With r²SCAN+rVV10, we obtain for monoclinic InPSe2S2 (C2) a gap slope with pressure of -89.5 meV/GPa, a calculated gap slope with log volume of 2.16 eV, a calculated least direct gap slope with log volume of 0.18 eV and a hydrostatic bulk modulus of 24.1 GPa.

With r²SCAN+rVV10, we obtain for Na$_2$YPaTe$_4$ (P2/m, #10) a sizes of spin moments (with spin-orbit coupling, Pa) of 1.31 μB.